When AlRe₂ (I4/mmm) is calculated with r²SCAN, the V_zz(Re) is 5.29 ×10²¹ V/m², the asymmetry parameter of the electric field gradient at Re is 0.00, the magnitude of the Re quadrupole coupling constant is 248 MHz, the highest pure quadrupole resonance frequency of rhenium is 74.5 MHz, the V_zz(Al) is -0.26 ×10²¹ V/m² and the asymmetry parameter of the electric field gradient at Al is 0.00.
We ran r²SCAN on In₃Ni₂La₃ (P6̄2m) and found that its V_zz(La) is -1.73 ×10²¹ V/m², its asymmetry parameter of the electric field gradient at La is 0.28, its magnitude of the La quadrupole coupling constant is 8.62 MHz, its highest pure quadrupole resonance frequency of lanthanum is 1.83 MHz, its V_zz(Ni) is 6.65 ×10²¹ V/m² and its asymmetry parameter of the electric field gradient at Ni is 0.00.